alpha-AlF$_3$ (01$\bar{1}$2), 6-fold coordinated site, ligand transfer F* + AlCl3 → Cl* + AlFCl2, which hands Cl to a top Al atom (originally bonded to 6 F), 1.92 nm² cell by r²SCAN+rVV10 → length of the newly formed Cl-Al bond in the product 2.14 Å